Simulation summary

With r²SCAN, we obtain for the (110) surface of La5As4Bi (I4/mmm) (9.3 Å film) an avg. NN distance r_NN of 3.058 Å, a slab thickness between the outermost nuclei of 6.851 Å and a minimum atomic pair distance r_min of 3.006 Å. With PBEsol, we obtain for the (110) face of iron germanide Fe₄Ge (I4/m) (t_film = 8.7 Å) an avg. NN distance r_NN of 2.400 Å, a slab thickness between the outermost nuclei of 7.775 Å and a minimum atomic pair distance r_min of 2.346 Å. With r²SCAN, we obtain for the (11-20) face of aluminum niobium carbide AlNbC₂ (R-3m) (t_film = 9.3 Å) an avg. NN distance r_NN of 2.076 Å, a slab thickness between the outermost nuclei of 7.789 Å and a minimum atomic pair distance r_min of 2.018 Å. Calculations on the (110) face of AgCu intermetallic (P4/mmm) (t_film = 4.1 Å) with r²SCAN yield an avg. NN distance r_NN of 2.577 Å, a slab thickness between the outermost nuclei of 2.523 Å and a minimum atomic pair distance r_min of 2.439 Å.